lithium aluminum hydride (space group No. 62)
functional: r2SCAN
remark: the crystal is unstable
average H2 desorption energy for complete release: 0.32 eV per molecule

sodium gallium hydride (space group No. 88)
functional: r2SCAN
average H2 desorption energy for complete release: 0.31 eV per molecule
total mass fraction releasable as H2: 4.17 %

α-sodium alanate
functional: r2SCAN
average H2 desorption energy for complete release: 0.62 eV per molecule
total mass fraction releasable as H2: 7.47 %

ScIrH3 (space group P4/mbm)
functional: r2SCAN
remark: the crystal is unstable
average H2 desorption energy for complete release: -0.08 eV per molecule

Be2MgH6 (space group No. 14)
functional: r2SCAN
remark: the crystal is unstable
average H2 desorption energy for complete release: 0.31 eV per molecule

beryllium hydride (space group No. 62)
functional: r2SCAN
remark: the crystal is unstable
average H2 desorption energy for complete release: 0.18 eV per molecule

FeCs2H8 (space group No. 121)
functional: r2SCAN
average H2 desorption energy for complete release: 0.43 eV per molecule
total mass fraction releasable as H2: 2.45 %

NdScB6H24 (space group No. 202)
functional: r2SCANh
average H2 desorption energy for complete release: 0.33 eV per molecule
total mass fraction releasable as H2: 8.69 %